monoclinic Sn6Ge3Si5 [Cm, no. 8], point defect Ga_Sn (site 3 of 6), 1 in 18; SOGGA (remark: doubtful: it includes the strain energy of another functional's geometry); substitution energy: -0.3 eV
rock-salt uranium monoantimonide, (001) surface, 12.2 Å film; PBEsol; mean density of states in a window of roughly ±0.2 eV centred on EF: 2.988 states/eV per atom; spin polarization ratio near the Fermi energy: 82.64 %; maximum atom-resolved spin moment: 2.316 Bohr magnetons
ZrMo2SiC4 [P3m1], (11-20) surface, 6.8 Å film; PBEsol; mean density of states in a window of roughly ±0.2 eV centred on EF: 0.368 states/eV per atom
monoclinic In2Al5P4Sb3 [Cm, no. 8]; HSE06; computed width of the largest electronic gap close to EF: 1.048 eV; computed E_gap (HOMO-LUMO): 1.048 eV
triclinic Cr2Ta2C3 [P-1, no. 2], point defect W_Ta, 1 in 10; v2-sregTM; mean density of states in a window of roughly ±0.4 eV centred on EF: 0.514 states/eV per atom
Nb8Ni [I4/mmm], (110) surface, 20.3 Å film; r2SCAN; computed band gap: 0.0 eV
orthorhombic ZrNiSi2 [Cmcm, no. 63], (001) surface, 7.6 Å film; r2SCAN; mean density of states in a window of roughly ±0.2 eV centred on EF: 0.452 states/eV per atom
tetragonal ZrNb2Al4 [I4/mmm, no. 139]; PBEsol; mean density of states in a window of roughly ±0.4 eV centred on EF: 0.447 states/eV per atom
tetragonal Mg2CuAlSe4 [I-42m, no. 121], point defect Zn_Mg, 1 in 8; r2SCAN; substitution energy: 1.2 eV
rhombohedral Th2S2SeH2 [R-3m, no. 166], atomically thin sheet, 2 layers; r2SCAN+rVV10; computed Eg^dir: 3.196 eV
cubic Rb2CaNiF6 [Fm-3m, no. 225], point defect Cu_Ni, 1 in 4; r2SCAN+rVV10; cell spin magnetic moment: 7 Bohr magnetons; maximum atom-resolved spin moment: 1.763 Bohr magnetons
orthorhombic Sr2PdLiAs2 [Amm2, no. 38]; PBEsol; atomic volume: 23 A^3/atom
cubic SrAu4Sb [F-43m, no. 216], point defect V_Sr^0, 24-atom cell, from the pure elements; r2SCAN+D4 (remark: doubtful: it includes the strain energy of another functional's geometry); E_form: 3.5 eV
trigonal RbLiHgF6 [P312, no. 149], (11-20) surface, 5.4 Å film; HSE12s+SOC; ionization potential (IP): 9.0 eV
hexagonal Ni3In, (10-10) surface, 9.1 Å film; HSE06 (remark: doubtful); work function Φ: 4.3 eV
monoclinic Ni2Cu [C2/c, no. 15], (010) surface, 8.6 Å film; PBEsol; magnetic moment: 0.3 μ_B/atom